According to HISS+SOC, LaHf2Al4 in I4/mmm has an electronic density of states near the Fermi level (within about 0.2 eV) of 0.507 states/eV per atom.
According to PET-MAD-S 1.6+D3(BJ) (machine-learned potential), hexagonal TiGe$_{2}$C$_{3}$ in P6$_{3}$mc, no. 186 has a B$_{0}$ of 160 GPa.
According to PBEsol, Mg3Ni2Pd4Sb3 in Imm2 has an electronic density of states near the Fermi level (within about 0.4 eV) of 0.385 states/eV per atom, a Voigt–Reuss–Hill shear modulus of 30.13 GPa, a Hill-averaged Young's modulus of 83.47 GPa, a highest phonon frequency at q = 0 for the cell used in the calculation of 270.0 1/cm, an energy relative to the composition-weighted average of MgPd$_{2}$Sb and MgNi$_{2}$Sb in their Fm$\bar{3}$m forms of 21.98 meV atom⁻¹ and a Poisson's ratio ν$_{H}$ in the Hill approximation of 0.385.
At the HSE06 level, rhombohedral AlGa$_{4}$PSb$_{4}$ in R3m, no. 160 shows an atomic volume of 27.3 A^3/atom.
At the HSE06 level, rhombohedral Al$_{2}$AsSb in R3m, no. 160 (remark: doubtful: it includes the strain energy of another functional's geometry) shows an enthalpy of formation of -0.42 eV atom⁻¹.
According to r2SCAN+SOC, M'-TaLuO$_{4}$ in P2/c, no. 13 ((100) plane strained biaxially by -2.4%) has a computed minimum direct energy gap of 4.703 eV.
At the PET-OMAD-S (machine-learned potential) level, Ag2CuSiTe4 in I-42m (+3% uniaxial strain along [001]) (remark: without LO-TO splitting) shows a highest Γ-point phonon frequency of 324 1/cm.
According to HSE06, tetragonal InCd$_{2}$KSe$_{4}$ in I$\bar{4}$2m, no. 121 (remark: doubtful: it relaxed to a cell whose proportions differ from the given one's by over 8%) has a lowest zone-center optical phonon frequency (negative if imaginary) of 41.02 1/cm.
According to LDA, cubic Co$_{3}$TiB in Pm$\bar{3}$m, no. 221 (using the ZrCo$_{3}$B cell parameters) has a magnetic moment of 0.00 μB/atom.
At the r2SCAN level, rhombohedral Hg$_{8}$S$_{3}$Se$_{5}$ in R3m, no. 160 (remark: without LO-TO splitting) shows a highest Γ-point phonon frequency of 266 1/cm.
According to AM05, LaHf2Hg3In6 in C2/m (remark: doubtful: it includes the strain energy of another functional's geometry) has an enthalpy of formation of -0.25 eV atom⁻¹.
At the MS-PBEl level, trigonal Ga$_{4}$N$_{3}$As in P3m1, no. 156 ((10$\bar{1}$0) plane strained biaxially by -1.5%) shows an electronic density of states near the Fermi level (within about 0.2 eV) of 0.084 states/eV per atom.
At the SCAN level, orthorhombic CoIrRuNb in Pmmm, no. 47 (4.5 GPa) shows a computed energy gap of 0.00 eV.
At the HSE12s level, V2Pd in P4/nmm (at 2 GPa) (remark: without LO-TO splitting) shows a highest Γ-point phonon frequency of 374 1/cm.
At the rSCAN level, ScIr2Ga in Fm-3m (+2% biaxial strain in the (110) plane) shows an electronic density of states near the Fermi level (within about 0.2 eV) of 0.136 states/eV per atom.
At the PBEsol level, Mn3Pb in P4mm shows an elastic stiffness constant C$_{33}$ of 144.9 GPa, an elastic stiffness constant C$_{44}$ of 76.49 GPa, a highest phonon frequency at q = 0 for the cell used in the calculation of 250.0 1/cm, a maximum atom-resolved spin moment of 2.970 Bohr magnetons, a Poisson's ratio ν$_{H}$ in the Hill approximation of 0.273 and a v$_{L}$ (polycrystal) of 4.175 km s⁻¹.